First-principles data

With r2SCAN meta-GGA, we obtain for Ba3Rh2WO9 (P63/mmc) a per-atom electron population of the occupied Ba(5p) states of 5.9, a band center ε_5p − E_VBM of occupied Ba states of -12.11 eV, a per-atom electron population of the occupied Rh(4d) states of 7.3, a band center ε_4d − E_VBM of occupied Rh states of -2.69 eV, a per-atom electron population of the occupied W(5d) states of 3.1 and a band center ε_5d − E_VBM of occupied W states of -5.88 eV.